Calculated properties

At the harmonic transition-state theory on RPBE//rev-vdW-DF2 level, the reaction Ru(Me-amd)2(CO)2* → Ru(Me-amd)(CO)2* + Me-amd* on Ru(0001) precovered with 7.5 O per nm² (1.59 nm² cell, Me-amd: N,N'-dimethylacetamidinate) (remark: the barrier may be far too high, as the path may not begin at the reactant's lowest pose; may be too fast, as any rise to the separated fragments isn't counted) shows a log10 of the reaction probability per collision from the gas (300 °C, if the layer doesn't block it) of -28.5.

According to harmonic transition-state theory on RPBE//rev-vdW-DF2, the cleavage reaction H2O2(a) → 2 OH(a) on the N(CH3)2-covered Mo(110) facet (4.5 N(CH3)2 per square nanometre) (1.12 nm² surface supercell) (remark: the layer rearranges into a higher form than its reference, and a lower one may exist; any barrier to entering the layer is left out; only an estimate, as no saddle converged) has a log10 of the reaction probability per collision from the gas (300 °C, if the layer doesn't block it) of -5.6.